Calculations on an In atom (in Cl2In; bonded to 2 Cl, and to Ta of the surface) of reacted InCl3 (split into Cl2In (on Ta) and Cl (on Ta)) on bare cubic TaN(100), distorted (coverage 0.65 per nm²) with PBEsol ΔSCF on r2SCAN+rVV10 geometries (remark: not checked against measurements; the thin slab distorts; the surface is metastable, as it has a lower form; the slab is probably too thin, so it may be 0.4 eV off; other products may be lower) yield an E_B(In 3d5/2) + Φ(adsorbate-free surface) − E_B(In 3d5/2 of In bonded to 3 Cl in gas-phase InCl3) of -5.38 eV.

Calculations on an In atom (in C2H6In; bonded to 2 C, and to Ge of the surface) of reacted InMe3 (split into C2H6In (on Ge) and CH3 (on Ge)) on Ge(100)-(2×1), with one H on each dimer atom (coverage 0.78 per nm²) with HSE06 ΔSCF on r2SCAN+rVV10 geometries (remark: not checked against measurements; other products may be lower) yield a ΔBE(In 3d5/2) vs. In bonded to 3 C in InMe3(g) of -1.20 eV.

With HSE06 ΔSCF on r2SCAN+rVV10 geometries, we obtain for an In atom (in C2H6InO3; bonded to 2 C, and to 2 O of the surface) of the adsorbed product of the step O-InMe2* + O3 → O-InMe(CH2-OOOH)* (earlier: InMe3 binds at O-H and loses Me as CH4) on hydroxylated (111)-oriented slab of bixbyite In2O3 with 3.4 bridged OH groups per nm² (coverage 0.56 per nm²) (remark: its lab check passed, but had no case like this; the product may have lower forms) a ΔBE(In 3d5/2) vs. the substrate peak of 1.00 eV.

Calculations on an In atom (bonded to 3 C, and to O of the surface) of intact adsorbed InMe3 on clean (101) face of TiO2 in the anatase structure (coverage 0.86 per nm²) with HSE06 ΔSCF on r2SCAN+rVV10 geometries (remark: not checked against measurements) yield a ΔBE(In 3d5/2) vs. In bonded to 3 C in InMe3(g) of -1.50 eV.